{"compound": "regular O atom (as a self-trapping site) near the interface of amorphous HfO2 on amorphous InGaZn4O7", "system": "layer: amorphous HfO2, distance from interface 2: 3.6 Å, bonded atoms: 3 Hf", "method": "HISS", "remark": "one site in one model; not converged with the cell's size; the same calculation in HSE06 missed its lab check", "thermodynamic charge-state transition energy (+2/+1) measured from the valence band top of amorphous InGaZn4O7 [eV]": 1.33}